Computed values

gas-phase reaction Zn(acac)2(NH2Me) → Zn(acac)2 + MeNH2, acac: acetylacetonato / PBE0-D3(BJ) / reactant Zn-N distance to the leaving group: 2.109 Å / cumulative Wiberg-Mayer bond order of the leaving ligand to the remaining fragment: 0.20 / relaxed force constant of the dissociating bond: 78 N/m / net Bader charge on the leaving group in the reactant: 0.13 e / ΔE_elec for dissociation into unrelaxed fragments: 111 kJ mol⁻¹